Calculated properties

When a Ga atom (bonded to 5 O; 2.32 Å from the defect) at an O vacancy (charge +2; the missing O was bonded to 4 Ga; nearest metals Ga at 2.2 Å, Ga at 2.3 Å, Ga at 3.1 Å, Ga at 3.1 Å and Ga at 3.1 Å) in non-crystalline In-Ga oxide of metal composition In:Ga = 1:5 is calculated with DFT (r2SCAN) (remark: not checked against measurements; a learned potential made the glass; includes a lasting rearrangement of the glass; without the cell's charged background, about 0.2 eV higher per unit of positive charge; with the core hole its sign may differ), the ΔE$_B$(Ga 1s, initial state) with respect to the pristine-film Ga average is 0.22 eV and the initial-state Ga 1s core-level binding energy shift relative to the same atom in the defect-free structure is 0.17 eV.

We ran r2SCAN+rVV10 on r2SCAN geometries on an extra thallium atom in porous organosilicate glass (SiCOH) with a 2:3 methyl-to-Si ratio (q = 0, average of the lowest-energy sites of the cells) (remark: not checked against measurements; the glass is a bond-switching model) and found that its formation energy in the Tl-rich limit (bulk Tl reference) is 1.67 eV and its E$_{sol}$ (ref. free Tl atom) is -0.68 eV.

We ran r2SCAN+rVV10//rev-vdW-DF2 on the reaction NiCl2* → NiCl* + Cl* on Si-terminated NiSi2(111) precovered with 6.1 I per nm² (1.15 nm² cell) (remark: the same calculation in rev-vdW-DF2 missed its lab check on clean surfaces' barriers; a bond is so stretched that an adsorbate may be little more than its pieces; further bonds break past the saddle) and found that its reaction barrier measured from the adsorbed reactant is 0.02 eV.

When Be on Al's site next to a vacancy of N in wurtzite AlN (P63mc) (charge +1, spin 1/2, about Cs symmetry, nucleus: Al with 3 N at 1.82 to 1.83 Å, 3.45 Å from the atom with the most spin) is calculated with r2SCAN on HSE06 geometries, the ²⁷Al nuclear quadrupole coupling constant (NQCC) is 26.1 MHz and the Voronoi spin population of the atom is 0.141 electrons.

We ran LDA on r2SCAN+rVV10 geometries on an unsupported (010) nanosheet comprising 6 cationic layers of antipolar Pbca-HfO$_2$ (top and bottom surfaces each with 2 H$_2$O added per 50 Å², Miller indices of the 10.0 × 5.2 × 5.0 Å cell) (remark: the same calculation in r2SCAN+rVV10 missed its lab check; the bare film is only metastable) and found that its adsorption energy per H$_2$O relative to the bare film (negative if favorable) is -2.621 eV.

When an O atom (neighbours Zn at 1.94 Å (which has 4 O), Zn at 1.99 Å (4 O), Zn at 2.00 Å (4 O), Zn at 2.00 Å (4 O)) in non-crystalline Ga-Zn oxide of metal composition Ga:Zn = 1:2 (sample 2, generated by quenching, no defect introduced, smeared by 1 eV, energy axis anchored to the peak position measured for ZnO) is calculated with LAK with a full core hole on r2SCAN geometries (remark: not checked against measurements; a learned potential made the glass), the O K-edge absorption cross section at the 1st of 2 peaks is 1.35 Mb and the oxygen K-edge photoabsorption cross section at peak 2 of 2 is 0.43 Mb.

When Zn$_{La}$ in A-La$_2$O$_3$ (charge -2, spin 1/2, about Cs symmetry, nucleus: La with 7 O at 2.34 to 2.76 Å, 6.16 Å from the atom with the most spin) is calculated with DD-PBE0 on HSE06 geometries (remark: this charge is never the stable one), the Voronoi spin population of the atom is 0.003 electrons.

When H$_2$O$_2$/NH$_3$ oxidation of the Si-Si bond in SiH(OSiH$_3$)(SiH$_3$)-SiH$_3$, a cluster model of the native oxide on silicon, in water (3 more explicit waters, c(etchant) = 1 mol/L, etchant preassembled, oxidation in multiple steps) is calculated with PBE0-D3(BJ)/SMD//B3LYP-D4 (remark: this method missed its lab check), the G(reactant complex) − G(separated reactants) at 25 °C is 29.4 kJ mol⁻¹, the Gibbs free energy change for forming the intermediate adduct from the separated reactants at 25 °C is 30.3 kJ mol⁻¹, the free energy of the second transition state (Si–O bond forming, Si–Si and O–O bonds breaking, hydrogen transfer) with respect to the isolated reactants at 25 °C is 40.1 kJ mol⁻¹ and the Gibbs free energy change from the separated reactants to the product complex at 25 °C is -486.0 kJ mol⁻¹.

We ran harmonic transition-state theory on RPBE//rev-vdW-DF2 on the reaction Ru(PhEt)(chd)* → Ru(PhEt)* + chd* on Ru(0001) precovered with 3.8 NH per nm² (1.59 nm² cell, PhEt: ethylbenzene, chd: 1,3-cyclohexadiene) (remark: the path may rise further; only an estimate, as no saddle converged; may be too fast, as any rise to the separated fragments isn't counted) and found that its decadic logarithm of the reactive sticking coefficient at 300 °C in the absence of blocking by the layer is -29.7.

We ran hybrid DFT (HSE06) on C_O accompanied by added H near the interface of an a-SiO$_2$ layer on a-InGaZnO$_4$ (model #2) (depth in a-InGaZnO$_4$ = 1.9 Å, relative to interface 1) (remark: one site in one model; this method missed its lab check) and found that its Fermi contact term of the C$\bar{1}$3 hyperfine interaction on the highest-spin-density atom, charge state +4 is 158.8 MHz.

We ran transition-state theory on r2SCAN+rVV10 on the etch step (*Ge)2(*GeF)GeF + H2O(g) + H2O(g) → (*Ge)2(*GeF)Ge(OH) + HF(g) + H2O(g) (H2O replacing F, with a second H2O as the proton's relay) on F-Ge(100) surface (2×1, 1 F on each dimer atom) (1.28 nm² slab model) (remark: this method missed its lab check on barriers; the products lie above the transition state) and found that its decadic logarithm of the barrier-crossing rate constant in s⁻¹ from the adsorbed state at 25 °C is 7.6, its decadic logarithm of the barrier-crossing rate constant in s⁻¹ from the adsorbed state at 250 °C is 9.4 and its decadic logarithm of the barrier-crossing rate constant in s⁻¹ from the adsorbed state at 600 °C is 10.2.

We ran RPBE on rescaled rev-vdW-DF2 geometries on outward F diffusion at Mo(111) (F_sub → F_ads between lowest-energy sites, starting depth ≤ 2.15 Å, weakest-bound of 3 adatoms per cell (5.8 nm⁻²), the rest coadsorbed) (remark: not checked against measurements; a lower route may have been missed) and found that its overall activation energy (no ZPE) is 0.23 eV.

When an O atom (bonded to 3 Ga; 2.98 Å from the defect) at interstitial H (charge +1; as a hydroxyl; nearest metals Ga at 2.5 Å, Ga at 2.6 Å, Ga at 2.8 Å, Ga at 2.9 Å and In at 3.1 Å) in non-crystalline In-Ga oxide of metal composition In:Ga = 1:2 is calculated with DFT (r2SCAN) (remark: not checked against measurements; a learned potential made the glass; includes a lasting rearrangement of the glass; without the cell's charged background, about 0.2 eV higher per unit of positive charge; with the core hole its sign may differ), the ΔE$_B$(O 1s, initial state) with respect to the pristine-film O average is 0.12 eV and the initial-state O 1s core-level binding energy shift relative to the same atom in the defect-free structure is 0.02 eV.

When the reaction WOCl4(g) + 1/2 (CH3)2NNH2(g) → W(s) + CO(g) + 1/2 N2(g) + 4 HCl(g) is calculated with CCSD(T) with measured sublimation enthalpies, the 298 K reaction enthalpy is 1.52 eV.

When gaseous CoEt(CO)4 (name: tetracarbonyl(ethyl)cobalt) is calculated with binary-encounter-Bethe (BEB) theory on G0W0 levels//ωB97X-D3(BJ) (remark: not checked against measurements), the σ$_{max}$ (total electron-impact ionization) is 21.6 Å² and the peak position of the electron-impact ionization cross section is 94 eV.

We ran DD-r2SCAN on Mg$_{Hf}$–V$_{O}$ in HfZrO$_4$ (Pc) (ordered alloy, ground-state structure in each charge state) (remark: the supercell may bias an open shell's anisotropy; a doubtful electronic state; not checked against measurements) and found that its strain derivative of the defect formation energy, dE_f/dε, for biaxial tension in the (001) plane, q = -1, E$_F$ at the VBM is 29 meV/% and its dE^f/dε under [100] uniaxial tension, charge state -1, E$_F$ = E$_V$ is 44 meV/%.

We ran DFT (r2SCAN) on an Al vacancy near the interface of pseudomorphic Al0.5Ga0.5N on GaN(0001) (1.6 Å into the Al0.5Ga0.5N from interface 1, the Ga face, (0001), of GaN against Al0.5Ga0.5N, at a site bonded to 4 N) (remark: one site in one model; the same calculation in HSE06 missed its lab check) and found that its effective electron correlation energy, U_eff, of the defect in charge state -1 is 0.41 eV and its effective electron correlation energy, U_eff, of the defect in charge state -2 is 0.33 eV.

We ran r2SCAN+rVV10 on the band of the Mo-N stretch of N bonded to Mo and Si (mixed with the Si-N stretch of N bonded to Mo and Si; twist of NH2 bonded to two Si; one mode per cell) at the reacting site before the step N-MoF5* + NH3 → N-MoF4(NH2)* + HF (earlier: MoF6 binds at N-H and loses F as HF; one surface proton had also moved) on β-Si$_3$N$_4$(0001) with NH$_2$ and NH coverages of 6.0 and 6.0 nm⁻² (A$_{cell}$ = 1.5 nm²) (remark: not checked against measurements) and found that its surface-normal component of the infrared intensity per cell is 210 km/mol.

We ran RPBE on rescaled r2SCAN geometries on a freestanding 1.42 nm thick membrane with (100) surface orientation, made of Mo$_3$Al (Pm$\bar{3}$n) (11-atomic-layer slab, Al/Mo termination on both surfaces, T = 300 K, transport along the higher-conductivity in-plane <100> direction) (remark: not checked against measurements) and found that its ballistic electrical conductance per unit transverse length is 9.63 G₀/nm, its Sharvin conductance per unit cross section G$_{Sh}$/A is 0.520 ×10¹⁵ S/m², its bulk-normalized ballistic conductance per area is 0.923 and its conductivity relative to bulk at the same constant relaxation time is 0.723.

We ran harmonic transition-state theory on r2SCAN+rVV10//rev-vdW-DF2 on AlCl3* dissociation to AlCl2* + Cl* at the (111) surface of nickel (remark: the same calculation in rev-vdW-DF2 missed its lab check on barriers; it probably has a faster way to split; DFT didn't follow the whole path) and found that its log10 k$_{fwd}$ (s⁻¹) at 200 °C is 12.2, its log10 k$_{fwd}$ (s⁻¹) at 300 °C is 12.2, its log10 k$_{fwd}$ (s⁻¹) at 400 °C is 12.2, its log10 of the reverse reaction rate per site in s⁻¹ at unit coverages and 300 °C is 10.3 and its reactive sticking coefficient at 300 °C (log10) is 0.0.

When an extra Ru atom in amorphous TiSi2O6 (mean over cells' lowest sites) is calculated with HSE06 on r2SCAN geometries (remark: not checked against measurements; a learned potential made the glass), the triple donor level (+2/+3) above E$_v$ is 1.59 eV.

We ran r2SCAN ΔSCF on an O atom (neighbours Ga at 1.82 Å (which has 4 O), Zn at 1.97 Å (4 O), In at 2.19 Å (5 O)) in amorphous In-Ga-Zn oxide (In:Ga:Zn = 2:1:3) (defect-free, quenched sample 4) (remark: not checked against measurements; a learned potential made the glass) and found that its ΔBE(O 1s) relative to the O mean in the defect-free film is 0.04 eV.

We ran transition-state theory with Eckart tunneling on r2SCAN-D4//ωB97X-D3(BJ) on the gas-phase ligand exchange Ni(Me-amd)2 + SiH2Cl2 → Ni(Me-amd)Cl + SiH2ClN(C(CH3)(NCH3))(CH3) (Me-amd: N,N'-dimethylacetamidinate) (remark: not checked against measurements; spin-contaminated; part of the path wasn't followed, so the barrier may be higher; needs a change of spin, so may be far slower; overstated, as the saddle lies below the reactants) and found that its log10 of the HPL rate coefficient (cm³ molecule⁻¹ s⁻¹) on the singlet PES at 100 °C is -14.4, its log10 of the HPL rate coefficient (cm³ molecule⁻¹ s⁻¹) on the singlet PES at 200 °C is -14.6, its log10 of the HPL rate coefficient (cm³ molecule⁻¹ s⁻¹) on the singlet PES at 300 °C is -14.7 and its log10 of the HPL rate coefficient (cm³ molecule⁻¹ s⁻¹) on the singlet PES at 400 °C is -14.7.

When interstitial O in amorphous In-Ga-Zn oxide (In:Ga:Zn = 3:2:1) (at a site where it rests at charge 0 as a peroxide ion, with O bonded to In at 2.28 Å, In at 2.43 Å, In at 2.49 Å, and O bonded to In at 2.14 Å, In at 2.20 Å, In at 2.43 Å) is calculated with HISS (remark: a learned potential made the glass; not checked against measurements, and a related check on crystals missed; one site in one model), the transition level (−2/0) below E$_c$ is 1.89 eV and the transition level (−2/0) above E$_v$ is 1.46 eV.

We ran r2SCAN ΔSCF on r2SCAN+rVV10 geometries on a Cl atom (bonded to 3 Pd of the surface) of reacted HCl (split into Cl (on Pd) and H (on Pd)) on clean Pd(111) (surface concentration Γ = 0.95 nm⁻²) (remark: not checked against measurements; other products may be lower) and found that its Cl 2p3/2 binding energy shift relative to Cl bonded to H in gas-phase HCl (work function of the adsorbate-free surface added) is -4.17 eV, its Cl 2p3/2 BE shift, initial-state part (adsorbate-free surface WF added, reference: Cl bonded to H in gas-phase HCl) is 0.57 eV and its Cl 2p3/2 BE shift due to final-state effects, referenced to Cl bound to H in HCl vapor (WF of the adsorbate-free surface added to the BE) is -4.74 eV.

When a Ga atom (bonded to 4 O; 2.63 Å from the defect) at an O vacancy with one H 3.2 Å away (charge -1; as H on metal; the missing O was bonded to 1 In and 2 Ga; the metals nearest to the vacant site are In at 1.7 Å, Ga at 1.7 Å, Ga at 2.2 Å, Ga at 2.6 Å and Ga at 3.5 Å) in non-crystalline In-Ga oxide of metal composition In:Ga = 1:1 is calculated with HSE06 on r2SCAN geometries (remark: such values missed their lab check; a learned potential made the glass; metals trap two of the electrons, and in HSE06 such forms are almost never as stable as charge +1; includes a lasting rearrangement of the glass), the ⁷¹Ga quadrupole coupling C_Q (eQV_zz/h) is -15.7 MHz.

When the aqueous cleavage of the Ge-Ge bond of GeH2(GeH3)-GeH3 (a cluster model of germanium) by HF2⁻ (4 further explicit waters, etchant at 1 mol/L, direct path with no adduct) is calculated with r2SCAN-D4/SMD//B3LYP-D4 (remark: this method missed its lab check; rough, as its top isn't a saddle; ωB97M-V's barriers for Ge and SiGe are far above those from measured etch rates), the ΔG‡(25 °C, largest rise from reactants or any earlier minimum) is 144.1 kJ mol⁻¹ and the log10 of the Eyring rate constant per bond (s⁻¹) at 25 °C and 1 M etchant is -12.4.

When Hf on Si's site next to Zr on Si's site in α-quartz SiO2 (P3221) (charge -1, spin 1/2, about C1 symmetry, nucleus: O with 1 Si at 1.59 Å and 1 Hf at 1.95 Å, 4.65 Å from the atom with the most spin) is calculated with hybrid DFT (HSE06) (remark: a lower, rearranged state exists), the ¹⁷O Fermi contact term is -20.3 MHz, the ¹⁷O anisotropic HFCC A$_{aniso}$ (A∥ = A$_{iso}$ + 2A_aniso) is -2.81 MHz, the electric quadrupole interaction constant eQV_zz/h of O-17 is -2.82 MHz, the EFG asymmetry (V$_{xx}$ − V$_{yy}$)/V$_{zz}$ is 0.18, the Voronoi spin population of the atom is 0.018 electrons and the integrated s spin density inside the atomic PAW sphere is 0.002 electrons.

When the reaction Ta(N(CH3)2)5* → Ta(N(CH3)2)4* + N(CH3)2* on N-terminated ε-TaN(10-11) is calculated with harmonic transition-state theory on optB88-vdW//rev-vdW-DF2 (remark: the same calculation in rev-vdW-DF2 missed its lab check on barriers), the log10 k$_{fwd}$ (s⁻¹) at 200 °C is 11.7, the log10 k$_{fwd}$ (s⁻¹) at 300 °C is 12.0, the log10 k$_{fwd}$ (s⁻¹) at 400 °C is 12.2 and the log10 of the reverse reaction rate per site in s⁻¹ at unit coverages and 300 °C is -11.1.

We ran RPBE//rev-vdW-DF2 on the bond-breaking step Al(CH$_3$)$_3$Cl* → Al(CH$_3$)$_2$Cl* + CH$_3$* on the Al/Cu-terminated (101) slab of θ-CuAl$_2$ and found that its reaction barrier measured from the adsorbed reactant is 0.03 eV.

We ran PBEsol on HSE06 geometries on Cr on Si's site in Si2N2O (Cmc21) (charge -1, spin 3/2, about C1 symmetry, nucleus: Si with 1 O at 1.63 Å and 3 N at 1.68 to 1.74 Å, 3.17 Å from the atom with the most spin) (remark: the isotropic part lacks core polarization) and found that its ²⁹Si Fermi contact term is -13.3 MHz and its A$_{dip}$(²⁹Si) (A∥ = A$_{iso}$ + 2A_dip) is -0.80 MHz.

We ran DFT (PBEsol) on Nb$_{Zr}$ in cubic ZrN (remark: not checked against measurements) and found that its principal value of the isotropic elastic dipole tensor, P (positive = expansive) is -4.6 eV.